First-principles data

[DFT-PBEsol] W2MoSi6 (C222), -1% biaxial strain in the (010) plane: distance from tungsten to the furthest atom in its first coordination sphere = 2.646 Å, strain perpendicular to the (010) plane = 0.539 %
[DFT-r2SCAN] Ta2NbW2C5 (C2/m), +0.75% uniaxial strain along [001]: distance from tungsten to the furthest atom in its first coordination sphere = 2.324 Å, mean transverse strain ε_trans = -0.224 %
[DFT-PBEsol] TiWO5 (Pm), at 2.5 GPa: distance from tungsten to the furthest atom in its first coordination sphere = 2.104 Å, volume strain εV = -1.671 %
[DFT-r2SCAN] WTi₂Ge₆ (C222), (001) in-plane biaxial strain of +3%: distance from tungsten to the furthest atom in its first coordination sphere = 2.925 Å, strain perpendicular to the (001) plane = -1.057 %
[PBE+D3(BJ)] MoWNb₂Se₈ (Imm2), (010) in-plane biaxial strain of +1%: distance from tungsten to the furthest atom in its first coordination sphere = 2.553 Å, strain perpendicular to the (010) plane = -0.387 %
[DFT-PBEsol] W2AlN3 (Immm), at 12 GPa: distance from tungsten to the furthest atom in its first coordination sphere = 2.236 Å, volume strain εV = -3.166 %
[DFT-PBE] W₂TeO₉ (Cmmm): distance from tungsten to the furthest atom in its first coordination sphere = 1.920 Å
[DFT-PBE] W4Mo (Fmmm), -1% biaxial strain in the (100) plane: distance from tungsten to the furthest atom in its first coordination sphere = 2.752 Å, strain perpendicular to the (100) plane = 0.870 %
[DFT-PBE] Ta₂W₂Ti (Cm), uniaxial [001] strain of -2.4%: distance from tungsten to the furthest atom in its first coordination sphere = 3.322 Å, mean transverse strain ε_trans = 0.822 %
[DFT (LDA)] V2W3C2N3 (Pm), +1.5% biaxial strain in the (001) plane: distance from tungsten to the furthest atom in its first coordination sphere = 2.173 Å, strain perpendicular to the (001) plane = -0.727 %
[DFT-PBEsol] Mo₂WTaN₂ (P2₁/m), uniaxial [100] strain of -1.5%: distance from tungsten to the furthest atom in its first coordination sphere = 2.219 Å, mean transverse strain ε_trans = 0.498 %
[r2SCAN+rVV10] Mo₃WTe₈ (Imm2), at 1.5 GPa: distance from tungsten to the furthest atom in its first coordination sphere = 2.719 Å, volume strain εV = -3.644 %
[DFT-r2SCAN] W3MoGeSi7 (Cm), +1.2% biaxial strain in the (001) plane: distance from tungsten to the furthest atom in its first coordination sphere = 2.683 Å, strain perpendicular to the (001) plane = -0.422 %
[DFT-PBEsol] Nb₆W (Fmmm), uniaxial [100] strain of +1.2%: distance from tungsten to the furthest atom in its first coordination sphere = 2.788 Å, mean transverse strain ε_trans = -0.387 %
[DFT-PBE] WTi (Cmmm), (010) in-plane biaxial strain of +3%: distance from tungsten to the furthest atom in its first coordination sphere = 2.829 Å, strain perpendicular to the (010) plane = -2.966 %
[DFT-PBE] MoW₂ (Fmmm), uniaxial [100] strain of -3%: distance from tungsten to the furthest atom in its first coordination sphere = 2.745 Å, mean transverse strain ε_trans = 0.848 %
[DFT-PBE] Mo₃WNb₂ (Cmm2), (001) in-plane biaxial strain of -1%: distance from tungsten to the furthest atom in its first coordination sphere = 3.246 Å, strain perpendicular to the (001) plane = 1.028 %
[rVV10] Mo₃WO₁₂ (Pm), (001) in-plane biaxial strain of -1.2%: distance from tungsten to the furthest atom in its first coordination sphere = 2.065 Å, strain perpendicular to the (001) plane = 1.947 %
[DFT-PBE] Ga₆WZr (C2/m), (010) in-plane biaxial strain of -1%: distance from tungsten to the furthest atom in its first coordination sphere = 2.939 Å, strain perpendicular to the (010) plane = 0.846 %
[DFT-PBEsol] TiWSi₂ (Imm2), uniaxial [001] strain of -0.5%: distance from tungsten to the furthest atom in its first coordination sphere = 3.089 Å, mean transverse strain ε_trans = 0.122 %
[DFT (LDA)] W₆C₅ (C2/m), uniaxial [100] strain of +1.5%: distance from tungsten to the furthest atom in its first coordination sphere = 2.286 Å, mean transverse strain ε_trans = -0.405 %
[DFT-PBE] MnP-type tungsten phosphide, at 12 GPa: distance from tungsten to the furthest atom in its first coordination sphere = 2.511 Å, volume strain εV = -4.859 %
[DFT-PBE] TiWO₄ (Cmmm), uniaxial [100] strain of +3%: distance from tungsten to the furthest atom in its first coordination sphere = 2.029 Å, mean transverse strain ε_trans = -0.547 %
[DFT-PBE] W₃TaO₈ (Pmmm): distance from tungsten to the furthest atom in its first coordination sphere = 2.066 Å
[DFT (LDA)] tungsten diphosphide (Cmc2₁), uniaxial [100] strain of +2.4%: distance from tungsten to the furthest atom in its first coordination sphere = 2.486 Å, mean transverse strain ε_trans = -0.542 %
[DFT-PBE] TiWC (Pna2₁), (001) in-plane biaxial strain of +1.5%: distance from tungsten to the furthest atom in its first coordination sphere = 2.143 Å, strain perpendicular to the (001) plane = -1.087 %
[DFT-PBE] MoW (Cmmm): distance from tungsten to the furthest atom in its first coordination sphere = 2.746 Å
[PBE+D3(BJ)] W3MoS8 (Imm2), +2% uniaxial strain along [100]: distance from tungsten to the furthest atom in its first coordination sphere = 2.418 Å, mean transverse strain ε_trans = -0.349 %
[DFT-PBE] W₂Ta (Fmmm): distance from tungsten to the furthest atom in its first coordination sphere = 3.247 Å
[DFT-PBEsol] Cr₂W₂ZrHf (Imm2): distance from tungsten to the furthest atom in its first coordination sphere = 2.636 Å
[DFT-r2SCAN] WTi3O8 (C2/m), +1% biaxial strain in the (001) plane: distance from tungsten to the furthest atom in its first coordination sphere = 1.996 Å, strain perpendicular to the (001) plane = -1.301 %
[DFT-r2SCAN] WGeSi (Cmcm), (010) in-plane biaxial strain of +2%: distance from tungsten to the furthest atom in its first coordination sphere = 2.707 Å, strain perpendicular to the (010) plane = -0.708 %